Computed values

LAK on r²SCAN geometries run on InGaZnO4 (amorphous, quench rate = 270 K/ps), O atom (bonded to 2 In and 1 Zn; 3.15 Å from the defect) at an O vacancy holding one H (charge -1; as H on metal; the missing O was bonded to 2 In and 1 Zn; nearest metals In at 1.9 Å, In at 2.0 Å, In at 2.6 Å, Ga at 3.2 Å and Ga at 3.3 Å) (remark: such values missed their lab check; a learned potential made the glass; metals trap two of the electrons, and in HSE06 such forms are almost never as stable as charge +1; includes a lasting rearrangement of the glass) finished: nuclear quadrupole coupling constant C_Q of ¹⁷O = 3.77 MHz